Computed values

Q: What does v2-sregTM give for an InAu<sub>2</sub>Mg<sub>3</sub>(110) slab (space group P4/mmm) (9.4 Å thick)?
A: The work function is 4.1 eV.

Q: What does optB88-vdW give for an Ag<sub>5</sub>Zr(100) slab (space group C2/m) (13.1 Å thick)?
A: The work function is 4.4 eV.

Q: What does GAM give for an InNiLa(10-10) slab (space group P-62m) (19.2 Å thick)?
A: The work function is 2.8 eV.

Task: estimate the r2SCAN+SOC result for a Tl<sub>2</sub>CuAgCl<sub>6</sub>(100) slab (space group I4/mmm) (13.7 Å thick) (remark: doubtful).
Answer: work function 6.5 eV

Task: estimate the r2SCAN+rVV10 result for a SnPd(10-10) slab (space group P6<sub>3</sub>/mmc) (3.5 Å thick).
Answer: work function 4.5 eV

Q: What does HSE06 give for a Zn<sub>2</sub>Ni<sub>6</sub>C(111) slab (space group Fm-3m) (16.6 Å thick)?
A: The work function is 5.1 eV.

Task: estimate the SG4 result for an AlAg<sub>2</sub>SrSe<sub>4</sub>(001) slab (space group I222) (7.8 Å thick).
Answer: work function 5.6 eV

Task: estimate the HSE06 result for the (11-20) surface of Y2TeSe (space group P63/mmc) (8.2 Å film).
Answer: work function 3.0 eV

Task: estimate the PBEsol result for a GaPd<sub>2</sub>Ca<sub>2</sub>(010) slab (space group C2/c) (5.6 Å thick).
Answer: work function 3.2 eV

Q: What does r2SCAN give for a Pd<sub>3</sub>Ti<sub>3</sub>Ge<sub>2</sub>Si(10-10) slab (space group P-62m) (5.7 Å thick)?
A: The work function is 3.8 eV.

Q: What does HSE06 give for a PtSrSb(11-20) slab (space group P-6m2) (4.5 Å thick)?
A: The work function is 4.0 eV.

Q: What does LDA give for a U<sub>2</sub>SbAsSe<sub>2</sub>(010) slab (space group P2<sub>1</sub>/m) (6.0 Å thick)?
A: The work function is 4.0 eV.